CoFeNpP2 in I-4m2 / r2SCAN / electric field gradient Vzz at Fe -0.59 ×10²¹ V/m² / asymmetry parameter η of the Fe EFG tensor 0.87 / electric field gradient Vzz at Co 0.16 ×10²¹ V/m² / asymmetry parameter η of the Co EFG tensor 0.26 / magnitude of e²qQ/h at the Co site 1.62 MHz / highest ν_NQR(Co) 0.344 MHz
VSnMg30O32 in P4/mmm / r2SCAN+U / electric field gradient Vzz at Sn 0.22 ×10²¹ V/m² / asymmetry parameter η of the Sn EFG tensor 0.00 / electric field gradient Vzz at V 0.92 ×10²¹ V/m² / asymmetry parameter η of the V EFG tensor 0.00 / magnitude of e²qQ/h at the V site 1.16 MHz / highest ν_NQR(V) 0.248 MHz
Cu2AgSiF8 in P-1 / r2SCAN+U / electric field gradient Vzz at Ag 10.4 ×10²¹ V/m² / asymmetry parameter η of the Ag EFG tensor 0.92 / electric field gradient Vzz at Cu 8.18 ×10²¹ V/m² / asymmetry parameter η of the Cu EFG tensor 0.74 / magnitude of e²qQ/h at the Cu site 43.5 MHz / highest ν_NQR(Cu) 23.7 MHz
Ca2NF in R-3m / r2SCAN / electric field gradient Vzz at Ca 2.69 ×10²¹ V/m² / asymmetry parameter η of the Ca EFG tensor 0.00 / magnitude of e²qQ/h at the Ca site 2.65 MHz / highest ν_NQR(Ca) 0.568 MHz / electric field gradient Vzz at N 1.50 ×10²¹ V/m² / asymmetry parameter η of the N EFG tensor 0.00
RuSn6Bi2 in P-62m / r2SCAN+rVV10 / electric field gradient Vzz at Ru -0.51 ×10²¹ V/m² / asymmetry parameter η of the Ru EFG tensor 0.00 / magnitude of e²qQ/h at the Ru site 5.65 MHz / highest ν_NQR(Ru) 1.69 MHz / electric field gradient Vzz at Bi -24.3 ×10²¹ V/m² / asymmetry parameter η of the Bi EFG tensor 0.00
Y2MnAgC in P4/mmm / r2SCAN / electric field gradient Vzz at Ag 2.08 ×10²¹ V/m² / asymmetry parameter η of the Ag EFG tensor 0.00 / electric field gradient Vzz at C -1.02 ×10²¹ V/m² / asymmetry parameter η of the C EFG tensor 0.00
MgYLa2Te5 in Cmc21 / r2SCAN+rVV10 / electric field gradient Vzz at Y -1.08 ×10²¹ V/m² / asymmetry parameter η of the Y EFG tensor 0.28 / electric field gradient Vzz at Mg 1.85 ×10²¹ V/m² / asymmetry parameter η of the Mg EFG tensor 0.32 / magnitude of e²qQ/h at the Mg site 8.89 MHz / highest ν_NQR(Mg) 2.62 MHz
Ga4In3Mg2 in C2/c / r2SCAN / electric field gradient Vzz at Mg 0.57 ×10²¹ V/m² / asymmetry parameter η of the Mg EFG tensor 0.54 / magnitude of e²qQ/h at the Mg site 2.73 MHz / highest ν_NQR(Mg) 0.778 MHz
Ni6ScAs4 in P-6m2 / r2SCAN / electric field gradient Vzz at Sc -1.68 ×10²¹ V/m² / asymmetry parameter η of the Sc EFG tensor 0.00 / magnitude of e²qQ/h at the Sc site 8.95 MHz / highest ν_NQR(Sc) 1.92 MHz
Cm(NO3)(OH)2 in P21 / r2SCAN+rVV10 / electric field gradient Vzz at N -0.79 ×10²¹ V/m² / asymmetry parameter η of the N EFG tensor 0.87 / magnitude of e²qQ/h at the N site 0.391 MHz / highest ν_NQR(N) 0.379 MHz
Sr3P in Pnma / r2SCAN+rVV10 / electric field gradient Vzz at P -2.59 ×10²¹ V/m² / asymmetry parameter η of the P EFG tensor 0.08
GaCoZr in P-62m / r2SCAN / electric field gradient Vzz at Zr 3.02 ×10²¹ V/m² / asymmetry parameter η of the Zr EFG tensor 0.29 / magnitude of e²qQ/h at the Zr site 12.8 MHz / highest ν_NQR(Zr) 3.79 MHz / electric field gradient Vzz at Ga 3.70 ×10²¹ V/m² / asymmetry parameter η of the Ga EFG tensor 0.32
Zr2FeZn3 in R-3m / r2SCAN / electric field gradient Vzz at Zn -3.14 ×10²¹ V/m² / asymmetry parameter η of the Zn EFG tensor 0.97 / magnitude of e²qQ/h at the Zn site 9.25 MHz / highest ν_NQR(Zn) 2.46 MHz
SrI2 in Pbca / r2SCAN+rVV10 / electric field gradient Vzz at Sr -1.39 ×10²¹ V/m² / asymmetry parameter η of the Sr EFG tensor 0.75 / magnitude of e²qQ/h at the Sr site 10.3 MHz / highest ν_NQR(Sr) 1.63 MHz
YNbAl in P4/nmm / r2SCAN / electric field gradient Vzz at Al -0.82 ×10²¹ V/m² / asymmetry parameter η of the Al EFG tensor 0.00 / magnitude of e²qQ/h at the Al site 2.91 MHz / highest ν_NQR(Al) 0.874 MHz
CrAg3F7 in Cmmm / r2SCAN+U / electric field gradient Vzz at Cr 4.68 ×10²¹ V/m² / asymmetry parameter η of the Cr EFG tensor 0.04 / magnitude of e²qQ/h at the Cr site 17.0 MHz / highest ν_NQR(Cr) 8.49 MHz
SnYLa2C in P4/mmm / r2SCAN / electric field gradient Vzz at Sn -6.93 ×10²¹ V/m² / asymmetry parameter η of the Sn EFG tensor 0.00 / electric field gradient Vzz at C 0.35 ×10²¹ V/m² / asymmetry parameter η of the C EFG tensor 0.00
Sc2CO in Pmmn / r2SCAN / electric field gradient Vzz at C 0.39 ×10²¹ V/m² / asymmetry parameter η of the C EFG tensor 0.41 / electric field gradient Vzz at O -0.57 ×10²¹ V/m² / asymmetry parameter η of the O EFG tensor 0.59 / magnitude of e²qQ/h at the O site 0.354 MHz / highest ν_NQR(O) 0.100 MHz
AgBaN in C2/m / r2SCAN+rVV10 / electric field gradient Vzz at N 1.14 ×10²¹ V/m² / asymmetry parameter η of the N EFG tensor 0.58 / magnitude of e²qQ/h at the N site 0.562 MHz / highest ν_NQR(N) 0.504 MHz
Ag4Sc5La in P4/mmm / r2SCAN / electric field gradient Vzz at La -15.1 ×10²¹ V/m² / asymmetry parameter η of the La EFG tensor 0.00 / magnitude of e²qQ/h at the La site 75.3 MHz / highest ν_NQR(La) 16.1 MHz
Hf6Co2N in P21/c / r2SCAN / electric field gradient Vzz at Co 5.97 ×10²¹ V/m² / asymmetry parameter η of the Co EFG tensor 0.55 / magnitude of e²qQ/h at the Co site 60.6 MHz / highest ν_NQR(Co) 12.6 MHz / electric field gradient Vzz at N -1.02 ×10²¹ V/m² / asymmetry parameter η of the N EFG tensor 0.53
Al3PdY4 in P4/mmm / r2SCAN / electric field gradient Vzz at Pd -3.52 ×10²¹ V/m² / asymmetry parameter η of the Pd EFG tensor 0.00 / magnitude of e²qQ/h at the Pd site 56.2 MHz / highest ν_NQR(Pd) 16.9 MHz
AgPd2Fe in P4/mmm / r2SCAN / electric field gradient Vzz at Ag -0.35 ×10²¹ V/m² / asymmetry parameter η of the Ag EFG tensor 0.00
CuAgAs2Se4 in Fmm2 / r2SCAN+rVV10 / electric field gradient Vzz at Ag 4.14 ×10²¹ V/m² / asymmetry parameter η of the Ag EFG tensor 0.50 / electric field gradient Vzz at Cu -1.58 ×10²¹ V/m² / asymmetry parameter η of the Cu EFG tensor 0.29 / magnitude of e²qQ/h at the Cu site 8.41 MHz / highest ν_NQR(Cu) 4.26 MHz